Formula & Space group & Method & Remark & ω_max(Γ) [cm^-1] \\
\hline
MgPb2ZnSe4 & P-42m & PET-OMat-S (machine-learned potential) & without LO-TO splitting & 236 \\